SiO2(101) (α-cristobalite, 4.9 single silanols/nm²), band of the Si-O stretch of OH bonded to Si (mixed with the motion of the slab's own bonds; bend of OH bonded to Si; the higher in wavenumber of 2 such; 4 modes per cell) at the reacting site before the step Ga-O-H* + HfCl4 → Ga-O-HfCl3* + HCl (earlier: GaMe3 binds at O-H and loses Me as CH4, then H2O replaces the grafted group's Me with OH, releasing CH4 (twice)), 1.6 nm² cell / PBEsol (remark: such values missed their lab check in r2SCAN+rVV10; another conformer than in r2SCAN+rVV10) / harmonic band position averaged over modes with intensities as weights: 967 1/cm